Within MACE-MPA-0 (machine-learned potential), ordered CaSn0.5Ge0.5Se2 (space group P2/m, #10) (biaxial ε∥ = -2.25%, (001) plane) is found to have a softest optical mode frequency at q = 0 (negative if unstable) of -36.46 cm⁻¹.
AlGeNi (space group F-43m, #216) (ε = +2.4% along [110], all other strain components zero) was studied in HSEsol, where its softest optical mode frequency at q = 0 (negative if unstable) equals 201.7 cm⁻¹.
CInPt3 (space group Pm-3m, #221) was studied in hybrid DFT (HSE06), where its softest optical mode frequency at q = 0 (negative if unstable) equals -56.51 cm⁻¹.
Within PET-MAD-S 1.6 (machine-learned potential), CoIrGe2 (space group Pmn21) (+1% uniaxial strain along [010]) is found to have a softest optical mode frequency at q = 0 (negative if unstable) of 89.52 cm⁻¹.
Within DFT (r2SCAN), Lu2O7Si2 (space group C2/m, #12) (under 16 GPa pressure) is found to have a softest optical mode frequency at q = 0 (negative if unstable) of 87.04 cm⁻¹, a ⟨ε∞⟩ of 3.187 and an orientationally averaged refractive index in the long-wavelength limit of 1.785. Experimentally, Lu2O7Si2 (C2/m) has a refractive index of 1.74 (Ce-doped).
Within r2SCAN+D3(BJ), ordered InTe0.25Se0.5S0.25 (space group Cm, #8) is found to have a softest optical mode frequency at q = 0 (negative if unstable) of 39.91 cm⁻¹.
CsFH (space group C2/m, #12) was studied in DFT (PBEsol), where its softest optical mode frequency at q = 0 (negative if unstable) equals 36.39 cm⁻¹, its ⟨ε∞⟩ equals 2.211 and its orientationally averaged refractive index in the long-wavelength limit equals 1.487.
Within MACE-MPA-0 (machine-learned potential), Fe2NiW (space group P4/mmm, #123) (under 2.5 GPa pressure) is found to have a softest optical mode frequency at q = 0 (negative if unstable) of 120.7 cm⁻¹.
Within hybrid DFT (HSE06), Mn2Nb3Pd (space group P4/mmm, #123) is found to have a softest optical mode frequency at q = 0 (negative if unstable) of 74.79 cm⁻¹.
Within DFT (PBEsol), ordered In0.5Al1.5BP3 (space group P3m1, #156) is found to have a softest optical mode frequency at q = 0 (negative if unstable) of 47.20 cm⁻¹.
MgRhZn (space group Amm2, #38) (biaxial ε∥ = +2%, (100) plane) was studied in PET-OMAD-S (machine-learned potential), where its softest optical mode frequency at q = 0 (negative if unstable) equals 78.16 cm⁻¹.
Within DFT (PBEsol), AlY3Zn2 (space group P4/mmm, #123) is found to have a softest optical mode frequency at q = 0 (negative if unstable) of 89.23 cm⁻¹.
Within r2SCAN+D3(BJ)-ATM, BaLu2Se4 (space group Fd-3m, #227) is found to have a softest optical mode frequency at q = 0 (negative if unstable) of 44.08 cm⁻¹, a ⟨ε∞⟩ of 5.260, an orientationally averaged refractive index in the long-wavelength limit of 2.293 and a refractive index difference ne − no of 0.000.
Within DFT (PBEsol), AgCdCuS3SeSn (space group P1, #1) (biaxial ε∥ = -3%, (010) plane) is found to have a softest optical mode frequency at q = 0 (negative if unstable) of 38.71 cm⁻¹.
ScInSb2Se2Te4 (space group Pm) was studied in r2SCAN+D3(BJ), where its softest optical mode frequency at q = 0 (negative if unstable) equals 33.93 cm⁻¹.
Within DFT (r2SCAN), V2Al3 (space group C2/m) is found to have a softest optical mode frequency at q = 0 (negative if unstable) of 200.3 cm⁻¹.